Ga-Zn-O in the amorphous phase (Ga:Zn at. ratio 5:1), Ga atom (bonded to 4 O at 1.80 to 1.90 Å), undefected host, quenched structure no. 4 by r2SCAN meta-GGA (remark: such values missed their lab check; a learned potential made the glass) -> ⁷¹Ga quadrupolar coupling constant C_Q -30.7 MHz, η (EFG) 0.86
amorphous In-Ga oxide (In:Ga = 1:2), Ga atom (bonded to 4 O; 3.63 Å from the defect) at an O vacancy (charge 0; the missing O was bonded to 2 Ga; nearest metals Ga at 1.6 Å, Ga at 1.7 Å, Ga at 2.6 Å, In at 3.3 Å and In at 3.5 Å) by HSE06 on r2SCAN geometries (remark: such values missed their lab check; a learned potential made the glass) -> ⁷¹Ga quadrupolar coupling constant C_Q 21.1 MHz
amorphous 2:3:1 indium-gallium-zinc oxide, Ga atom (bonded to 4 O; 3.75 Å from the defect) at interstitial H (charge -1; as H on metal; nearest metals In at 1.7 Å, In at 3.0 Å, Ga at 3.1 Å, Ga at 3.3 Å and Ga at 3.6 Å) by LAK on r2SCAN geometries (remark: such values missed their lab check; a learned potential made the glass; usually not the lowest form at this charge) -> ⁷¹Ga quadrupolar coupling constant C_Q 21.8 MHz
Ga-Zn-O in the amorphous phase (Ga:Zn at. ratio 2:1), Ga atom (neighbours O at 1.86, 1.90, 1.95 and 2.27 Å; H at 1.55 Å; nearest metal Ga at 2.86 Å; 1.55 Å from the defect) at an O vacancy holding one H (charge +1; as H on metal; the missing O was bonded to 2 Ga and 1 Zn; nearest metals Ga at 1.7 Å, Zn at 3.0 Å, Ga at 3.0 Å, Ga at 3.2 Å and Ga at 3.5 Å) by HSE06 on r2SCAN geometries (remark: such values missed their lab check; a learned potential made the glass; includes a lasting rearrangement of the glass) -> ⁷¹Ga quadrupolar coupling constant C_Q -29.3 MHz, η (EFG) 0.22
Ga-Zn-O in the amorphous phase (Ga:Zn at. ratio 1:1), Ga atom (with a share of the trapped electrons; neighbours O at 1.85, 1.86 and 1.94 Å; nearest metal Ga at 2.31 Å; 1.98 Å from the defect) at an O vacancy holding one H (charge -1; as H on metal; the missing O was bonded to 2 Ga and 1 Zn; nearest metals Ga at 1.4 Å, Ga at 2.0 Å, Zn at 2.0 Å, Ga at 3.3 Å and Ga at 3.5 Å) by HSE06 on r2SCAN geometries (remark: such values missed their lab check; a learned potential made the glass; metals trap two of the electrons; includes a lasting rearrangement of the glass; the sign means little, as η is near 1) -> ⁷¹Ga quadrupolar coupling constant C_Q 25.9 MHz, η (EFG) 0.91
amorphous In-Ga-Zn oxide (In:Ga:Zn = 1:4:1), Ga atom (bonded to 5 O; 2.33 Å from the defect) at interstitial H (charge -1; as a hydroxyl; nearest metals Zn at 2.3 Å, Ga at 2.3 Å, In at 2.5 Å, Ga at 2.8 Å and Ga at 3.0 Å) by r2SCAN meta-GGA (remark: such values missed their lab check; a learned potential made the glass; metals trap two of the electrons, and in HSE06 such forms are almost never as stable as charge +1) -> ⁷¹Ga quadrupolar coupling constant C_Q 22.8 MHz, η (EFG) 0.29
amorphous-phase Ga2O3, Ga atom (bonded to 4 O at 1.80 to 1.95 Å), undefected host, quenched structure no. 8 by HSE06 on r2SCAN geometries (remark: such values missed their lab check; a learned potential made the glass) -> ⁷¹Ga quadrupolar coupling constant C_Q 25.1 MHz
amorphous In-Ga-Zn oxide (In:Ga:Zn = 1:2:1), Ga atom (bonded to 4 O; to 5 O without the defect; 2.38 Å from the defect) at interstitial H (charge +1; as a hydroxyl; nearest metals Zn at 2.4 Å, Ga at 2.4 Å, In at 2.6 Å, In at 2.6 Å and In at 2.7 Å) by HSE06 on r2SCAN geometries (remark: such values missed their lab check; a learned potential made the glass) -> ⁷¹Ga quadrupolar coupling constant C_Q 17.1 MHz
In-Ga-O in the amorphous phase (In:Ga at. ratio 1:5), Ga atom (bonded to 6 O; 3.93 Å from the defect) at an O vacancy (charge +2; the missing O was bonded to 3 Ga; nearest metals Ga at 1.6 Å, Ga at 2.0 Å, Ga at 2.1 Å, In at 2.9 Å and Ga at 3.6 Å) by r2SCAN meta-GGA (remark: such values missed their lab check; a learned potential made the glass) -> ⁷¹Ga quadrupolar coupling constant C_Q -24.4 MHz, η (EFG) 0.36
amorphous In-Ga-Zn oxide (In:Ga:Zn = 1:3:2), Ga atom (bonded to 4 O; 3.22 Å from the defect) at an O vacancy holding two H (charge 0; as two H on metals; the missing O was bonded to 1 Ga and 3 Zn; nearest metals Zn at 1.7 Å, Zn at 2.0 Å, Ga at 2.3 Å, Zn at 2.9 Å and Ga at 3.2 Å) by HSE06 on r2SCAN geometries (remark: such values missed their lab check; a learned potential made the glass) -> ⁷¹Ga quadrupolar coupling constant C_Q -20.1 MHz
amorphous 3:2:1 indium-gallium-zinc oxide, Ga atom (bonded to 4 O; 2.40 Å from the defect) at an O vacancy holding two H (charge +2; as one H on metal and a hydroxyl; the missing O was bonded to 1 In, 1 Ga and 1 Zn; nearest metals Zn at 1.9 Å, Ga at 1.9 Å, In at 2.3 Å, Ga at 3.3 Å and In at 3.7 Å) by r2SCAN meta-GGA (remark: such values missed their lab check; a learned potential made the glass) -> ⁷¹Ga quadrupolar coupling constant C_Q -19.6 MHz, η (EFG) 0.51
amorphous In-Ga-Zn oxide (In:Ga:Zn = 1:1:2), Ga atom (bonded to 4 O at 1.82 to 1.85 Å), defect-free, quenched sample 8 by r2SCAN meta-GGA (remark: such values missed their lab check; a learned potential made the glass) -> ⁷¹Ga quadrupolar coupling constant C_Q -8.7 MHz, η (EFG) 0.68
amorphous In-Ga oxide (In:Ga = 2:1), Ga atom (bonded to 4 O; 2.82 Å from the defect) at interstitial H (charge +1; as a hydroxyl; nearest metals In at 2.5 Å, Ga at 2.6 Å, In at 2.6 Å, Ga at 2.8 Å and In at 2.8 Å) by HSE06 on r2SCAN geometries (remark: such values missed their lab check; a learned potential made the glass) -> ⁷¹Ga quadrupolar coupling constant C_Q 14.3 MHz
amorphous-phase InGaZnO4, Ga atom (bonded to 4 O; 3.11 Å from the defect) at interstitial H (charge -1; as H on metal; nearest metals In at 1.8 Å, In at 2.2 Å, Zn at 2.4 Å, Ga at 3.1 Å and Ga at 3.3 Å) by HSE06 on r2SCAN geometries (remark: such values missed their lab check; a learned potential made the glass; usually not the lowest form at this charge; includes a lasting rearrangement of the glass) -> ⁷¹Ga quadrupolar coupling constant C_Q -18.8 MHz
amorphous 5:1:3 indium-gallium-zinc oxide, Ga atom (bonded to 4 O; 3.17 Å from the defect) at interstitial H (charge -1; as H on metal; nearest metals In at 2.0 Å, In at 2.0 Å, Zn at 2.6 Å, Zn at 3.0 Å and Ga at 3.2 Å) by HSE06 on r2SCAN geometries (remark: such values missed their lab check; a learned potential made the glass; usually not the lowest form at this charge) -> ⁷¹Ga quadrupolar coupling constant C_Q 23.6 MHz
Ga-Zn-O in the amorphous phase (Ga:Zn at. ratio 1:2), Ga atom (bonded to 4 O; 2.89 Å from the defect) at an O vacancy holding two H (charge +2; as one H on metal and a hydroxyl; the missing O was bonded to 1 Ga and 3 Zn; nearest metals Zn at 1.7 Å, Zn at 2.0 Å, Zn at 2.9 Å, Ga at 3.0 Å and Zn at 3.1 Å) by r2SCAN meta-GGA (remark: such values missed their lab check; a learned potential made the glass; includes a lasting rearrangement of the glass) -> ⁷¹Ga quadrupolar coupling constant C_Q -14.3 MHz, η (EFG) 0.62
In-Ga-O in the amorphous phase (In:Ga at. ratio 1:1), Ga atom (bonded to 6 O; 3.34 Å from the defect) at interstitial H (charge +1; as a hydroxyl; nearest metals Ga at 2.5 Å, In at 2.6 Å, In at 2.9 Å, Ga at 3.1 Å and Ga at 3.2 Å) by r2SCAN meta-GGA (remark: such values missed their lab check; a learned potential made the glass) -> ⁷¹Ga quadrupolar coupling constant C_Q -25.5 MHz, η (EFG) 0.48